Simulation summary

When the aqueous cleavage of the In-N bond of In(OH)F(H2O)-NHIn(OH)2(H2O) (a cluster model of InN) by HF with H3O⁺ (3 further explicit waters, etchant at 1 mol/L, its parts already together, a path on which the metal first binds the new group) is calculated with ωB97M-V/SMD//B3LYP-D4 (remark: this method missed its lab check; includes the metal's uptake of water; the metal may hold too few waters; forms with a further bridge, which can be much lower, were left out), the G_rel of the reactant complex (RC) at 25 °C, with the infinitely separated reactants set to zero is -119.4 kJ/mol, the Gibbs energy of the second transition state relative to the separated reactants (In-O forms, In-N breaks and H transfer, 25 °C) is -59.0 kJ/mol and the Gibbs free energy of the product complex relative to the separated reactants at 25 °C is -153.6 kJ/mol.
When the aqueous cleavage of the Zn-O bond of Zn(OH)(H2O)2-OGa(OH)2(H2O) (a cluster model of an oxide of In, Ga, Zn or Sn, such as IGZO or ITO) by oxalic acid (3 further explicit waters, etchant at 1 mol/L, a path on which the metal first binds the new group) is calculated with r2SCAN-D4/SMD//B3LYP-D4 (remark: this method missed its lab check; includes the metal's uptake of water; the metal may hold too few waters; forms with a further bridge, which can be much lower, were left out), the G_rel of the reactant complex (RC) at 25 °C, with the infinitely separated reactants set to zero is -73.1 kJ/mol, the ΔG of the first intermediate (bond unbroken, new non-aqua ligand on the metal) vs. separated reactants at 25 °C is -77.0 kJ/mol, the ΔG of TS2 vs. separated reactants (Zn–O formation, 25 °C) is -55.7 kJ/mol, the ΔG(IM2) relative to isolated reactants (bond unbroken, new metal-bound group other than H₂O, T = 25 °C) is -76.4 kJ/mol and the G_rel of the 3rd TS (Zn-O bond-breaking step, T = 25 °C, zero at isolated reactants) is -49.5 kJ/mol.
When the oxidation of SiF3–Ge(SiH3)3 (SiGe model cluster) at the Si–Ge bond by CH3COOOH(aq) (3 further explicit waters, etchant at 1 mol/L, multistep oxidation) is calculated with PBE0-D3(BJ)/SMD//B3LYP-D4 (remark: this method missed its lab check), the G_rel of the reactant complex (RC) at 25 °C, with the infinitely separated reactants set to zero is 30.4 kJ/mol, the Gibbs free energy difference ΔG at 25 °C of transition state 1 (Si-O formation accompanied by H transfer) with respect to the sum of the isolated reactants is 32.5 kJ/mol, the G(first intermediate, adduct) − G(separated reactants) at 25 °C is 21.5 kJ/mol, the ΔG of TS2 vs. separated reactants (Si–O formation, 25 °C) is 46.2 kJ/mol, the Gibbs free energy change from the separated reactants to the second intermediate, an adduct, at 25 °C is 20.4 kJ/mol and the Gibbs energy of the third transition state relative to the separated reactants (Ge-O forms, Si-Ge breaks and O-O breaks, 25 °C) is 33.4 kJ/mol.
When neutral In–As bond hydrolysis in In(OH)2(H2O)–AsH2 (InAs cluster model) in water (6 further explicit waters, in pure water, hydrolysis) is calculated with PBE0-D3(BJ)/SMD//B3LYP-D4 (remark: this method missed its lab check; includes the metal's uptake of water; the metal may hold too few waters), the G_rel of the reactant complex (RC) at 25 °C, with the infinitely separated reactants set to zero is -21.5 kJ/mol, the TS1 free energy relative to the separate reactants at 25 °C (2 H transfers) is 65.8 kJ/mol, the relative Gibbs free energy of the intermediate at 25 °C (bond not yet cleaved, nothing new on the metal centre apart from water, separated reactants = 0) is 21.9 kJ/mol, the ΔG of TS2 vs. separated reactants (In–As cleavage, 25 °C) is 38.6 kJ/mol and the Gibbs free energy of the product complex relative to the separated reactants at 25 °C is 39.8 kJ/mol.